PET-OMat-S (machine-learned potential) gives In4GaTe3Se2 in R-3m a formation energy of -0.33 eV/atom.
r²SCAN predicts that Y2ScAlO6 in P21/c has a formation energy of -3.74 eV/atom.
SCAN gives La2YLuO6 in #146 (remark: doubtful: it includes the strain energy of another functional's geometry) a formation energy of -3.81 eV/atom.
r²SCAN predicts that In2Al2BAs5 in #160 has a formation energy of -0.23 eV/atom.